Simulation summary

| Compound | Space group | System | Method | Remark | Result |
|---|---|---|---|---|---|
| C1 Mg1 N2 | R-3m | - | HSE06@PBE | - | computed width of the largest electronic gap close to E_F 5.091 eV; computed E_gap (HOMO-LUMO) 5.091 eV |
| S2 Sn1 | - | Se at the S position (SeS) in a sheet, 1 in 24 | hybrid DFT (HSE06) | - | computed width of the largest electronic gap close to E_F 2.357 eV; computed E_gap (HOMO-LUMO) 2.357 eV |
| H6 K2 O6 Sn1 | R-3 | - | PBE0@PBE | - | computed E_gap 6.16 eV |
| TaNb | P21/m | - | PET-OMAD-S (machine-learned potential) | - | compression modulus 161 GPa |
| Al1 N4 Sc3 | P2/c | - | DFT-PBEsol | - | formation energy per atom -1.84 eV per atom |
| Zr3GeO8 | Cmmm | N substituting for O (site 2 of 3), 1 in 16 | HSE06@PBE | doubtful | computed width of the largest electronic gap close to E_F 2.508 eV |
| Hf1 Si4 Ti1 | F222 | - | DFT-PBE | - | volume per atom 15.3 Å³/atom |
| chalcopyrite BeSiN2 | I-42d | (110) surface, 10.1 Å film | rSCAN | - | computed direct gap E_g,dir 3.106 eV |